Simulation summary

amorphous InGaZnO_x (In/Ga/Zn molar ratio 1/2/1), Ga atom (bonded to 5 O; 3.85 Å from the defect) at an O vacancy holding one H (charge +1; as H on metal; the missing O was bonded to 1 In and 2 Ga; nearest metals Ga at 1.8 Å, Ga at 2.2 Å, In at 3.3 Å, In at 3.4 Å and Ga at 3.5 Å) by HSE06 on r²SCAN geometries (remark: such values missed their lab check; a learned potential made the glass; the sign means little, as η is near 1) => ⁷¹Ga quadrupolar coupling constant C_Q 22.5 MHz
wurtzite ZnO (P63mc), Cu on Zn's site next to a vacancy of O, charge 0, spin 1/2, about Cs symmetry, nucleus: Zn with 4 O at 1.96 to 2.00 Å, 3.22 Å from the atom with the most spin, mean of 2 alike by DD-PBE0 on HSE06 geometries (remark: this charge is never the stable one) => eQV_zz/h (⁶⁷Zn) -4.55 MHz, atomic spin population (Voronoi partitioning) 0.001 electrons